Crystal; Symmetry; Method; Result
lithium titanium oxide LiTi₃O₆; Cm; MS-B86bl; magnetization M 0.10 μ_B/atom
MnNiS2O8; P-3m1; r²SCAN; theoretical E_g 2.63 eV